Simulation summary

Formula; Case; Theory; Remark; Solute segregation energy to the lowest-energy site from a substitutional site in bulk Mo (negative if bound) [eV]
Ge at the Σ5 (001) twist grain boundary in bcc Mo; one solute atom per 0.99 nm²; r2SCAN; this method missed its lab check; -0.94